Calculated properties

crystal, space group, case, theory, result
trigonal ordered HgS₀.₅Se₀.₅, "P3m1, #156", "Al-on-Hg substitution (AlHg) (site 3 of 6), 1 in 18", PBEsol, lattice parameter a 4.252 Å; length of lattice vector c 20.71 Å; mean distance between the dopant and its 4 nearest neighbours 2.311 Å; per-atom volume change ΔV/V_0 -0.802 %
mercury telluride, -, "(110)-oriented slab, about 12 Å thick", PBEsol, lattice parameter a 4.604 Å; lattice constant b 6.510 Å; ⟨d_NN⟩ 2.779 Å; thickness between the outermost atoms 9.641 Å